Crystal; Space group; Case; Theory; Remark; Result
Pt2Si; I4/mmm; free-standing 0.8 nm diameter [110] nanowire, 18 atoms per repeat, as Pt12Si6; RPBE on rescaled r2SCAN geometries; this method missed its lab check on elements' work functions; work function 4.84 eV
Nb(110) + 3.3 H/nm² (adsorbed on the bare surface); -; surface unit cell of 0.92 nm²; rev-vdW-DF2//r2SCAN+rVV10; r2SCAN+rVV10 missed its lab check on level shifts; "work function 4.66 eV; change in work function from the unmodified surface -0.06 eV"
molybdenum nitride (Mo₂N); #141; suspended (101)-oriented film, 1.12 nm in thickness,, 18 atomic layers, Mo termination on both faces, as-cut d12 = 0.94 Å to the mixed Mo/N subsurface layer; RPBE on rescaled r2SCAN geometries; this method missed its lab check on elements' work functions; work function 3.73 eV
tantalum silicide (Ta₂Si); #140; suspended (101)-oriented film, 1.76 nm in thickness,, atomic layers: 27, termination: Ta on Si (both surfaces), as-cut outer layer spacing: 0.34 Å; PBEsol on rescaled r2SCAN geometries; this method missed its lab check on elements' work functions; work function 4.09 eV